DFT results

When Ni$_{2}$Cr$_{3}$Y [P6/mmm] is calculated with v2-sregTM, the density of states within about 0.2 eV of the Fermi level is 1.421 states/eV per atom.
When Zn$_{2}$Pt$_{3}$Fe [P4/mmm] is calculated with DFT-r2SCAN, the density of states within about 0.2 eV of the Fermi level is 0.434 states/eV per atom, the spin polarisation near the Fermi level is -37.53 % and the largest spin moment on one atom is 3.424 μB.
We ran WC on Mn$_{4}$WTi [F$\bar{4}$3m] and found that its density of states within about 0.2 eV of the Fermi level is 1.608 states/eV per atom.
We ran DFT-HSE06 on Ni$_{2}$Sc [Fd$\bar{3}$m] (+1% uniaxial strain along [001]) and found that its density of states within about 0.2 eV of the Fermi level is 0.453 states/eV per atom.
We ran DFT-PBEsol on TiPo [P6$_{3}$/mmc] (remark: doubtful: the average over energy may be far from the value at the Fermi level itself, and can even change the other way) and found that its density of states within about 0.2 eV of the Fermi level is 0.860 states/eV per atom.
We ran SCAN on PtZr$_{4}$Si$_{4}$ [C2/m] and found that its density of states within about 0.2 eV of the Fermi level is 0.501 states/eV per atom.
We ran r2SCAN+rVV10 on Pt$_{4}$HfScSi$_{2}$ [Amm2] and found that its density of states within about 0.2 eV of the Fermi level is 0.288 states/eV per atom.
When AlRh$_{3}$La$_{2}$ [R$\bar{3}$m] is calculated with PBEsol+SOC, the density of states within about 0.2 eV of the Fermi level is 0.398 states/eV per atom.
When Ni8Zn [I4/mmm] (+2% uniaxial strain along [110], other dimensions held) is calculated with DFT-PBEsol, the density of states within about 0.2 eV of the Fermi level is 1.589 states/eV per atom, the spin polarisation near the Fermi level is -70.24 %, the largest spin moment on one atom is 0.520 μB, the energy relative to the unstrained cell is 3.902 meV/atom and the uniaxial stress, positive in tension is 5.519 GPa.
We ran LAK on IrSrBa$_{2}$Se$_{6}$ [Fm$\bar{3}$m] and found that its density of states within about 0.2 eV of the Fermi level is 1.401 states/eV per atom.
We ran DFT-PBEsol on CoCaSb$_{2}$ [P4/nmm] (at 6 GPa) and found that its density of states within about 0.2 eV of the Fermi level is 0.542 states/eV per atom, its spin polarisation near the Fermi level is 11.38 %, its largest spin moment on one atom is 0.530 μB and its orbital moment of the most magnetic element is 0.037 μB.
We ran optB88-vdW on NiMo$_{3}$W$_{2}$ [Pmmm] and found that its density of states within about 0.2 eV of the Fermi level is 1.053 states/eV per atom.